According to PBEsol, a double perovskite Sr2FeReO6(100) slab [I4/m, tetragonal] (thickness t = 11.0 Å) (remark: doubtful) has a surface energy σ of 1.13 J m⁻².
At the rVV10 level, Ge substituting for Bi (site 4 of 4) in Bi4STe5 [P1] (1 in 12) shows a unit-cell edge length a of 4.391 Å, a b of 7.601 Å, a lattice parameter c of 10.51 Å, an average distance from the impurity site to the 6 nearest atoms of 3.097 Å and a ΔV/V (per-atom volumes) of -2.143 %.
At the SCAN+rVV10 level, SrFe2PAs [I4mm, tetragonal] shows a DOS near EF (about ±0.4 eV) of 0.589 states/eV per atom.
According to r2SCAN+D3(BJ), a neutral magnesium vacancy in MgSb4Te7 [P-3m1, trigonal] (48-atom supercell) has a mean radial displacement of the defect's first coordination shell (positive outward) of 0.028 Å and a max. displacement of host atoms of 0.347 Å.
At the MACE-MPA-0 (machine-learned potential) level, Ti2Cr2CN3 [R-3m, rhombohedral] shows an elastic stiffness constant C44 of 181.8 GPa, a Poisson's ratio (Voigt–Reuss–Hill average) of 0.252, a longitudinal wave velocity of the polycrystalline aggregate of 8.717 km s⁻¹, an aggregate shear-wave velocity VS of 5.017 km s⁻¹ and a Debye temperature ΘD from the average sound velocity of 800.6 K.
At the HSE06 level, NaLiBe2As2 [P-3m1] shows a calculated widest DOS gap near the Fermi level EF of 1.997 eV and a calculated HOMO-LUMO energy gap ΔEHL of 1.997 eV.
According to r2SCAN, Ir3ZnGa2 intermetallic [P4/mmm, tetragonal] has a unit-cell edge length a of 3.015 Å, a lattice parameter c of 9.036 Å, a ρ_calc of 15.80 g/cm^3, a mean nearest-neighbour (NN) spacing of 2.590 Å and a shortest interatomic distance of 2.569 Å.
According to PBEsol, GeS2 [Fdd2, orthorhombic] has a calculated electronic band gap of 2.36 eV. Experiment gives GeS2 (amorphous) an optical gap of 3.07 eV.
According to HSE06, a (10-10) slab of Ag5Al intermetallic [P-62m, hexagonal] (thickness t = 17.1 Å) (remark: doubtful: it includes the strain energy of another functional's geometry) has a surface energy σ of 0.90 J m⁻².
At the r2SCAN level, Ta3TiCu3 [P-6m2] shows a V/N of 15.0 Å³/atom.
At the r2SCAN+SOC level, platinum silicide (Pt2Si3) [P6_3/mmc, hexagonal] shows a DOS near EF (about ±0.4 eV) of 0.255 states/eV per atom.
At the HSE06 level, ZnCu4 intermetallic [C2/m, monoclinic] shows a DOS near EF (about ±0.4 eV) of 0.215 states/eV per atom.
At the PBEsol level, an oxygen-on-carbon substitution in zirconium tantalum aluminum carbide (ZrTaAlC) [P6_3mc, hexagonal] (dopant: O, 12.5%) shows a DOS near EF (about ±0.4 eV) of 0.336 states/eV per atom.
According to r2SCAN, Pt substituting for Ge in hexagonal-diamond Ge [P63/mmc] (1 in 36) has a unit-cell edge length a of 4.000 Å, a lattice parameter c of 6.591 Å, an average distance from the impurity site to the 4 nearest atoms of 2.401 Å and a ΔV/V (per-atom volumes) of 0.120 %.
According to HSE06, CsRbCa2Bi2 intermetallic [P4mm, tetragonal] has a bulk elastic modulus of 17 GPa.
According to r2SCAN+rVV10, a germanium-on-tungsten substitution in 2H-WSe2 (1 out of 18) (remark: doubtful: it includes the strain energy of another functional's geometry) has a substitutional energy of 4.11 eV.
According to PET-OMat-S (machine-learned potential), a neutral tungsten vacancy (site 1 of 3) in W7Mo intermetallic [R-3m, rhombohedral] (in the tungsten-rich limit, using a cell of 32 atoms) has a formation energy E_f of 3.22 eV.
At the r2SCAN level, a neutral Ti vacancy in Zr3TiAs4 [P3m1] (32-atom cell, from the pure elements) (remark: doubtful) shows a formation energy E_f of 2.41 eV.
According to PET-MAD-S 1.6 (machine-learned potential), Pb substituting for Ti in ZrTiTa2N4 [Pmm2] (1 in 4) has a substitutional energy of 7.08 eV.
At the r2SCAN+SOC level, TiPt2Cu [P4/mmm] shows a V/N of 14.5 Å³/atom.
According to PBEsol, a neutral oxygen vacancy in Ba2CdTeO6 [R-3, rhombohedral] (30-atom supercell, referenced to the pure elements) has a formation energy E_f of 2.89 eV.
At the r2SCAN+D3(BJ) level, a neutral chlorine vacancy in a sheet of copper molybdenum chloride (Cu2MoCl6) (36-atom supercell) shows a M_tot per cell of 9 μB and a largest single-site spin moment (m_max) of 1.962 μB.
At the r2SCAN+D4 level, a neutral copper vacancy in CuAsO4 [C2/c, monoclinic] (36-atom supercell) shows a calculated widest DOS gap near the Fermi level EF of 1.009 eV and a calculated HOMO-LUMO energy gap ΔEHL of 0.171 eV.
At the r2SCAN level, a germanium-on-indium substitution (4-fold site) in MgLa2Zn4In3 intermetallic [C222, orthorhombic] (1 out of 9) shows a substitutional energy of 0.13 eV.
At the N12 level, the neutral oxygen self-interstitial in cesium rubidium iridium oxide (CsRb2IrO4) [I-4m2, tetragonal] (32-atom supercell, referenced to the pure elements) (remark: doubtful: it includes the strain energy of another functional's geometry) shows a formation energy E_f of -0.40 eV.
According to r2SCAN+D3(BJ)+SOC, a perovskite SrHfS3(100) slab [Pnma, orthorhombic] (thickness t = 7.0 Å) has an electron affinity χ of 3.94 eV.
At the PBEsol level, an arsenic-on-oxygen substitution in yttrium vanadium oxide (YVO4) [I4_1/amd, tetragonal] (1 out of 24) shows a M_tot per cell of 1 μB and a largest single-site spin moment (m_max) of 0.224 μB.
According to SevenNet-0 (machine-learned potential), a gallium-on-tin substitution in yttrium rhodium tin phosphide (YRh5SnP2) [P4/mmm, tetragonal] (1 out of 4) has a substitutional energy of 0.10 eV.
According to N12, a hafnium-on-scandium substitution in ScNiZn4 intermetallic [Pmma, orthorhombic] (1 out of 4) (remark: doubtful: it includes the strain energy of another functional's geometry) has a substitutional energy of 0.40 eV.
At the PET-OMAD-S (machine-learned potential) level, CuAl8 intermetallic [I4/mmm, tetragonal] shows a shear modulus (VRH average) of 35.77 GPa, a polycrystalline Young's modulus (Hill) of 93.54 GPa, an elastic stiffness constant C11 of 130.6 GPa, an elastic stiffness constant C12 of 53.25 GPa, an elastic stiffness constant C13 of 58.85 GPa and an elastic stiffness constant C33 of 125.8 GPa.
According to r2SCAN+rVV10, Ba5Pt2In intermetallic [Fmmm, orthorhombic] has a DOS near EF (about ±0.4 eV) of 0.703 states/eV per atom.
According to rVV10, a neutral molybdenum vacancy (site 1 of 3) in NbMo3S4Se4 [Pmm2, orthorhombic] (24-atom supercell) has a DOS near EF (about ±0.4 eV) of 0.676 states/eV per atom.